Calculations on the reaction CH2C(C)CCCH* → CH2C(C)C* + CHC* on Ru(10-15) with rev-vdW-DF2 (remark: not checked against measurements) yield a reaction energy (each species adsorbed separately) of -0.65 eV. Calculations on the gas-phase ligand-exchange TS for WF6 + SiCl4 → WClF5 + SiCl3F (singlet path) with ωB97X-D3(BJ) yield a W-F distance (breaking bond) of 2.17 Å, a W-F Mayer bond order (breaking bond) of 0.37, a Si-Cl distance (breaking bond) of 2.33 Å, a Si-Cl Mayer bond order (breaking bond) of 0.65, a W-Cl distance (forming bond) of 2.50 Å and a W-Cl Mayer bond order (forming bond) of 0.65. With r²SCAN+rVV10, we obtain for polar orthorhombic (Pca21) ZrO2 with Mg on 3.12% of the cation sites and compensating vacancies on 1.56% of the O sites ((111) film at -2% biaxial strain, one quasi-random Zr31MgO63 cell, uniform polarization reversal with the polar and spacer layers swapping roles) a volume per cation site (at the transition state) of 33.54 Å³ and a computed band gap (at the transition state) of 4.18 eV. Calculations on one HF molecule in hydrogenated amorphous carbon (a-C:H, 36 at.% H, C96H54 cell) (at one cell's bottleneck, in a ring of 24 C atoms, centred 1.69 Å from the nearest atom of the undisturbed glass, closest contact H to C 1.76 Å) with r²SCAN+rVV10 (remark: not checked against measurements; the glass is a bond-switching model) yield a barrier to permeation (highest point of the easiest path through the glass, relative to the free gas) of 0.17 eV, a barrier to diffusion (highest point of the easiest path through the glass, relative to the lowest site) of 0.77 eV and a zero-point correction to the barrier to permeation of 0.06 eV. With DFT-r2SCAN, we obtain for the 13 O atoms (those within 4 Å of the defect) at interstitial H (charge -1; as H on metal; nearest metals Zn at 1.7 Å, Ga at 1.8 Å, Ga at 3.0 Å, Zn at 3.3 Å and Ga at 3.3 Å) in amorphous InGaZnO4 (cooled at 3 K/ps) (remark: not checked against measurements; a learned potential made the glass; usually not the lowest form at this charge; includes a lasting rearrangement of the glass; without the cell's charged background, about 0.2 eV higher per unit of positive charge) a mean initial-state O 1s binding-energy shift (relative to the same atoms without the defect) of -0.16 eV. Calculations on the first transition state of Si-N bond breaking in the wet etching of SiCN by aqueous HF2⁻ (cluster model Si(NH2)3-NHCH3) (3 further explicit waters, etchant at 1 mol/L, associative path; at this point: Si-F forms) with ωB97M-V/SMD//B3LYP-D4 yield a Si-N Wiberg bond order (bond to the leaving group) of 0.54, an intrinsic atomic orbital charge on the central Si of 1.75 e, an intrinsic atomic orbital charge on the leaving N of -0.65 e and a Si-F Wiberg bond order (forming bond) of 0.14. With LAK on r²SCAN geometries, we obtain for a Ga atom (bonded to 4 O at 1.84 to 1.90 Å) in a-InGaZnO (In:Ga:Zn = 4:2:3) (defect-free, quenched sample 3) (remark: such values missed their lab check; a learned potential made the glass) a quadrupole coupling C_Q of ⁷¹Ga of -21.1 MHz. With rev-vdW-DF2, we obtain for W in place of one Si atom 0.4 Å below the Sc-terminated ScSi(010) surface (axes c < a < b) (remark: this method missed its lab check on pure metals) a substitution energy (W taken from solid W, Si returned to solid Si) of 3.57 eV. With r²SCAN+rVV10, we obtain for the reaction O-Zr(C5H5)(NMe2)2* + H2O → O-Zr(C5H5)(NMe2)(OH)* + HNMe2 (co-reactant's ligand exchange; following O-H* + ZrCp(NMe2)3 → O-Zr(C5H5)(NMe2)2* + HNMe2; the grafted Zr is bonded to one O of the surface) on hydroxylated α-cristobalite SiO2(101) with 4.9 single silanols per nm² (1.63 nm² cell) a length of the new Zr-O bond in the product of 1.97 Å and a length of the new H-O bond in the product of 0.98 Å. Calculations on the dissociation of adsorbed CNH into adsorbed CN and H on the Al/Rh-terminated RhAl(110) surface with r²SCAN+rVV10//rev-vdW-DF2 (remark: not checked against measurements) yield a reaction energy (each species adsorbed separately) of -0.24 eV. With harmonic transition-state theory on rev-vdW-DF2, we obtain for the surface reaction cyclo[BBB](ads) → BBB(ads) on Rh(211) (remark: this method missed its lab check on barriers; the surface itself rearranges; the saddle has no imaginary mode on a rigid slab; the barrier may be too low, as DFT didn't follow the whole path) a log10 of the backward rate constant in s⁻¹ (300 °C) of 5.2. With scalar-relativistic LDA, we obtain for the chromium–bismuth neutral-atom pair in isolation (lowest electronic state found, relative to the separate atoms) (remark: not checked against measurements) an interaction energy (0.7 Å apart) of 793.2 eV, an interaction energy (0.8 Å apart) of 475.2 eV, an interaction energy (0.9 Å apart) of 299.3 eV and an interaction energy (1 Å apart) of 195.3 eV. With B3LYP-D4/C-PCM, we obtain for the Si(OH)2F-OSiH3 cluster model of SiO2 at the second transition state of silicon–oxygen bond scission by NH2O⁻ in aqueous medium (3 further explicit waters, etchant at 1 mol/L, associative path; at this point: Si-O breaks) a Si-O distance (bond to the leaving group) of 2.426 Å and a magnitude of the imaginary frequency of 110 cm-1. With r²SCAN + one-dimensional multiphonon theory with HSE06 coupling, we obtain for gallium-site lithium in wurtzite gallium nitride (net spin 1 μB at charge -1 and 0 μB at charge -2) (remark: such values missed their lab check badly, and real capture can be far faster) a direct multiphonon capture cross-section at 300 K (electron capture at charge -1) of 1.9e-22 cm². With harmonic transition-state theory on RPBE//rev-vdW-DF2, we obtain for the dissociation of SiF3I* into SiF2I* and F* on Si-terminated hexagonal MoSi2(10-11) (remark: a lower path, on which other bonds change too, may exist; further bonds break past the saddle) a log10 of the backward rate constant in s⁻¹ (300 °C, per site at unit coverages) of -1.7 and a log10 of the reaction probability per collision from the gas (300 °C) of -18.3. With scalar-relativistic r²SCAN, we obtain for an isolated pair of neutral S and As atoms (lowest electronic state found, the interaction energy over the bare nuclei's repulsion) (remark: not checked against measurements) a screening function (0.2 Å apart) of 0.261, a screening function (0.25 Å apart) of 0.202, a screening function (0.3 Å apart) of 0.157, a screening function (0.35 Å apart) of 0.124, a screening function (0.4 Å apart) of 0.100 and a screening function (0.45 Å apart) of 0.0832. With harmonic transition-state theory on r²SCAN+rVV10//rev-vdW-DF2, we obtain for Mo(NH3)F3* → MoF3* + NH3* on the Mo/N-terminated β-Mo2N(001) surface (remark: the same calculation in rev-vdW-DF2 missed its lab check on barriers; may include the slab's own magnetism) a log10 of the forward rate constant in s⁻¹ (200 °C) of 5.2, a log10 of the forward rate constant in s⁻¹ (300 °C) of 6.4 and a log10 of the forward rate constant in s⁻¹ (400 °C) of 7.3. With ωB97X-D3(BJ), we obtain for gaseous GeFBr3 (name: tribromofluorogermane) a Ge-F distance of 1.719 Å, a Ge-Br distance (center to ligand) of 2.253 Å, a Br-Ge-Br angle of 111 degrees, a smallest Br-Ge-F angle of 107 degrees and a largest Br-Ge-F angle of 108 degrees. With LC-ωPBE-D3(BJ)/SMD//B3LYP-D4, we obtain for the aqueous cleavage of the Si-C bond of Si(OSiH3)3-CH3 (a cluster model of a low-k organosilicate) by H3PO4 (3 further explicit waters, etchant at 1 mol/L, an alternative to the lowest path found, associative path) (remark: this method missed its lab check) a Gibbs energy barrier at 25 °C (largest rise from the reactants or any minimum reached first) of 192.6 kJ/mol. Calculations on the CHNH2* → CHNH* + H* step on the Si-terminated PtSi(011) slab (axes b < a < c) with r²SCAN+rVV10//rev-vdW-DF2 (remark: not checked against measurements) yield a reaction energy (each species adsorbed separately) of -0.34 eV. With PBEsol on HSE06 geometries, we obtain for the nitrogen-vacancy pair (N_O–V_O) in alpha-aluminum oxide (charge 0, spin 1/2, about C1 symmetry, nucleus: Al with 5 O at 1.87 to 2.04 Å and 1 N at 1.88 Å, 5.76 Å from the atom with the most spin) a quadrupole coupling eQVzz/h of ²⁷Al of -6.77 MHz and a net spin on the atom (in its Voronoi cell) of 0.009 electrons. With r²SCAN+rVV10, we obtain for CF3COOH adsorbed on the β-Si3N4(0001) surface bearing 6.0 F and 6.0 NH groups per nm² (coverage 0.67 per nm², intact) (remark: not checked against measurements) an adsorption energy (negative if bound) of -0.64 eV. With LAK on r²SCAN+rVV10 geometries, we obtain for Mo-site-doped 2H-MoSe2 (P63/mmc) with an atomic ratio Ta/(Mo + Ta) of 3.12% (5.0×10²⁰ cm⁻³) (bulk layered crystal, periodic array of neutral dopants, at the undoped r2SCAN+rVV10 lattice, no spin-orbit coupling) (remark: not checked against measurements) a band velocity relative to the undoped band's (corrected for the array's band folding, at the Fermi surface) of 0.96, a spectral weight kept by the unfolded band (at the Fermi surface) of 76 %, a share of the band on Ta (at the Fermi surface) of 5.1 % and a share of the band on the replaced atom before doping (at the Fermi surface) of 2.2 %. With RPBE//r²SCAN+rVV10, we obtain for the reaction O(surface) + F2(g) → 2 F(surface) + 1/2 O2(g) on reconstructed, initially clean β-Ga2O3(010) slab with 2 F substituted for each of 5.1 O atoms per nm² (1.37 nm² cell) (remark: not checked against measurements; a rebuilt layer, which a real surface needn't reach) a mean reaction energy (from zero up to this coverage) of -4.36 eV.